DFT results

[r²SCAN] amorphous-phase InGaZnO4, Ga atom (with a share of the trapped electrons; neighbours O at 1.88, 1.95 and 2.03 Å; nearest metal Zn at 2.51 Å; 1.62 Å from the defect) at an O vacancy with one H 2.1 Å away (charge -1; as H on metal; the missing O was bonded to 1 Ga and 2 Zn; the metals nearest to the vacant site are Zn at 1.4 Å, Ga at 1.6 Å, Zn at 2.8 Å, Zn at 3.4 Å and Zn at 3.6 Å) (remark: a learned potential made the glass; metals trap two of the electrons, and in HSE06 such forms are almost never as stable as charge +1): increase in s-electron count within the atomic sphere relative to the same atom without the defect = 0.16
[r²SCAN] amorphous ternary oxide containing gallium and zinc in a mole ratio of 1 to 2, Zn atom (with a share of the trapped electrons; neighbours O at 1.96 and 2.01 Å; nearest metal Zn at 2.45 Å; 1.54 Å from the defect) at an O vacancy with one H 3.9 Å away (charge -1; as H on metal; the missing O was bonded to 1 Ga and 3 Zn; the metals nearest to the vacant site are Zn at 1.5 Å, Zn at 1.6 Å, Zn at 1.8 Å, Zn at 2.0 Å and Zn at 3.3 Å) (remark: a learned potential made the glass; metals trap two of the electrons, and in HSE06 such forms are almost never as stable as charge +1): increase in s-electron count within the atomic sphere relative to the same atom without the defect = 0.11